HSE predicts that V_O near the interface of HfO₂/SiO₂ on Si₀.₇₅Ge₀.₂₅(001) pseudomorphically strained to Si (1.2 Å into the amorphous SiO2 from interface 1, the upper (001) face of Si0.75Ge0.25 against SiO2, total charge 0, reaction: Si-Si + H2 → Si-H + H-Si) (remark: one path at one site in one model; not checked against measurements) has a forward activation energy of 2.07 eV, a reverse activation energy of 3.28 eV and a ΔE_rxn of -1.21 eV.

scalar-relativistic MP2 gives the isolated neutral V–Fe diatomic system (lowest electronic state found, head-on collision, by centre-of-mass energy) (remark: not checked against measurements) a classical turning point at 100 eV of 0.869 Å, a classical turning point at 300 eV of 0.687 Å, a classical turning point at 1000 eV of 0.508 Å and a classical turning point at 3000 eV of 0.3453 Å.

DD-RSH-CAM gives tantalum replacing tin in rutile stannic oxide in P4₂/mnm a nearest-neighbour Ta–O distance, charge state +1 of 1.99 Å and a distance of the Ta atom from the lattice site, charge +1 of 0.00 Å.

scalar-relativistic CCSD(T) gives an isolated pair of neutral Mg and K atoms (lowest electronic state found, relative to the separate atoms) (remark: not checked against measurements) an interaction potential at an internuclear distance of 0.125 Å of 11418.0 eV, an interaction potential at an internuclear distance of 0.15 Å of 8347.7 eV, an interaction potential at an internuclear distance of 0.2 Å of 4832.5 eV, an interaction potential at an internuclear distance of 0.25 Å of 3035.4 eV, an interaction potential at an internuclear distance of 0.3 Å of 2048.8 eV and an interaction potential at an internuclear distance of 0.35 Å of 1471.9 eV.

r2SCAN+rVV10 predicts that the reaction SiMe2(nBu)(NMe2) → SiMe2(nBu)* + NMe2* (SiMe2(nBu)(NMe2) = butyl(dimethylamino)dimethylsilane) on amorphous HfO2 with 6.7 OH per nm² (1.19 nm² cell) (remark: this method missed its lab check on barriers; a lower path may exist; crowded by its periodic images; one patch of a glass that a learned potential made) has an activation energy from the adsorbed state of 1.70 eV.

RPBE on r2SCAN+rVV10 geometries gives one Cu atom on a free-standing trigonal-prismatic (1H) WSe₂ monolayer missing one Se atom from its upper face (remark: the same calculation in r2SCAN+rVV10 missed its lab check; the path crosses beside the opening) a penetration transition-state energy vs. free atom of 1.69 eV and a transition-state energy of through-layer migration, adatom on the pristine layer as reference of 2.13 eV.

CCSD(T)//PBE0-D3(BJ) gives the gas-phase reaction InMe2(NiPr2) → InHMe2 + iPrN=CMe2 (remark: not checked against measurements) a ΔH_298K for the reaction of 92.8 kJ/mol.

PBE0-D3(BJ)//ωB97X-D3(BJ) gives the gas-phase ion-pair formation e⁻ + ZnCl2(C2H4) → ZnCl(C2H4)⁺ + Cl⁻ + e⁻ (remark: not checked against measurements) a thermodynamic threshold energy at 0 K of 7.48 eV.

DFT-LDA predicts that t-phase HfO₂ (P42/nmc) with 12.5% Gd (cation-site basis) and 3.12% compensating O vacancies (O-site basis) (clamped to the polar phase's (111) plane at -2% biaxial strain, in its own lowest orientation, one quasi-random Hf28Gd4O62 cell) (remark: not checked against measurements; the tetragonal cell is distorted, and is tetragonal only on average; 4f levels left out) has a calculated band gap (counting any defect levels) of 4.3 eV.

r2SCAN+rVV10 predicts that adsorbed SiH₂Cl₂ on bare Ru(0001) (coverage 0.99 per nm², reacted: split into SiCl2 (on Ru) and 2 × H (on Ru), 2 Si-H bonds opened) has a change in nonlocal dispersion energy on adsorption of -0.49 eV.

r²SCAN predicts that an O atom (bonded to 1 Ga and 3 Zn; 2.82 Å from the defect) at an O vacancy (charge 0; the missing O was bonded to 1 In, 1 Ga and 2 Zn; nearest metals Ga at 1.4 Å, Zn at 1.4 Å, In at 2.5 Å, Zn at 2.7 Å and Zn at 3.4 Å) in amorphous 1:3:2 indium-gallium-zinc oxide (remark: such values missed their lab check; a learned potential made the glass) has a ¹⁷O quadrupole coupling constant (C_Q) of -2.64 MHz and a η_Q of 0.80.

PBE0-D3(BJ) predicts that gaseous AsCl2(SMe) has a dipole moment of 1.32 D, a HOMO level of -7.55 eV, a calculated frontier orbital energy gap of 5.67 eV, a ZPE correction to the electronic energy of 110.2 kJ/mol, an entropy at 298 K and standard pressure of 377 J/(mol K) and a harmonic frequency of the strongest IR band of 372 1/cm.

RPBE//rev-vdW-DF2 predicts that the reaction SiBr2I2* → SiBrI2* + Br* on Si-terminated TiSi(210) (axes b < c < a) (remark: an earlier saddle may be higher; it probably has a faster way to split; the saddle is mainly another motion than the bond's breaking) has a TS energy vs. gas-phase reactant of -0.53 eV.

r²SCAN predicts that N on O's site in amorphous In-Zn oxide (In:Zn = 2:1) (charge -1, as a nitride ion, with N bonded to Zn at 1.90 Å, In at 2.11 Å, In at 2.13 Å, In at 2.20 Å) (remark: a learned potential made the glass) has a highest harmonic LVM wavenumber of the defect in a rigid host of 610 1/cm and a Bader charge of that N of -1.52 e.

HSE gives an Al atom (bonded to 4 O at 1.75 to 1.83 Å; 1.5 Å into the amorphous Al2O3 from the interface) in a stack of amorphous Al₂O₃ film on amorphous InGaZn₄O₇ (remark: one small model of the interface) an IAO atomic charge of aluminum in the electronic ground state of 1.29 e.

B2GP-PLYP-D3(BJ)//ωB97X-D3(BJ) predicts that the reaction SeOCl(g) + e⁻ → SeCl⁺(g) + O(g) + 2e⁻ (remark: not checked against measurements) has a thermodynamic threshold energy at 0 K of 13.15 eV.